compound; symmetry; system; theory; average nearest-neighbor distance [Å]; geometric slab thickness excluding atomic radii [Å]; smallest interatomic separation [Å]
tetragonal CoPtNi2; P4mm; (110) face, thickness t = 5.5 Å; GGA-PBEsol; 2.419; 3.813; 2.347
tetragonal SnHg3Se4; I-42m; (100) face, thickness t = 15.7 Å; r²SCAN; 2.589; 15.04; 2.461